DFT results

Crystal  Space group  Case  Functional  Result
monoclinic YScAlN3  P2/c, #13  at 10 GPa  PBEsol  longest distance from Al to its first shell of neighbours 2.224 Å; change in volume -4.490 %
monoclinic GaAlO3  -  +2.4% biaxial strain in the (010) plane  PBE  longest distance from Al to its first shell of neighbours 1.847 Å; strain normal to the (010) plane -1.147 %
orthorhombic Ga2Al2SbAs3  Fmm2, #42  at 2 GPa  PBEsol  longest distance from Al to its first shell of neighbours 2.604 Å; change in volume -2.818 %
Al4PAs3  Amm2  -  PBEsol  longest distance from Al to its first shell of neighbours 2.463 Å
monoclinic Ga2AlN3  Cm, #8  +1.5% biaxial strain in the (001) plane  PBE  longest distance from Al to its first shell of neighbours 1.938 Å; strain normal to the (001) plane -1.052 %
orthorhombic La2AlInGeSi  Imm2, #44  -  PBEsol  longest distance from Al to its first shell of neighbours 2.440 Å
triclinic Ga2ScAlO6  P1, #1  +0.5% biaxial strain in the (100) plane  PBEsol  longest distance from Al to its first shell of neighbours 2.086 Å; strain normal to the (100) plane -0.532 %
monoclinic Sc2InAlN4  P2/m, #10  -0.5% biaxial strain in the (001) plane  LDA  longest distance from Al to its first shell of neighbours 2.150 Å; strain normal to the (001) plane 0.238 %
monoclinic Zn6GaAl3O12  Cm, #8  +1% biaxial strain in the (001) plane  r2SCAN  longest distance from Al to its first shell of neighbours 2.042 Å; strain normal to the (001) plane -1.118 %
Ce2Al2GeSi  Imm2  +2% uniaxial strain along [001]  PBE  longest distance from Al to its first shell of neighbours 2.498 Å; mean transverse strain -0.629 %
monoclinic Mg3Al2N4  C2/c, #15  -3% uniaxial strain along [001]  PBE  longest distance from Al to its first shell of neighbours 1.952 Å; mean transverse strain 0.814 %
monoclinic InAlSb2  Cm, #8  +1.5% biaxial strain in the (010) plane  PBEsol  longest distance from Al to its first shell of neighbours 2.725 Å; strain normal to the (010) plane -0.977 %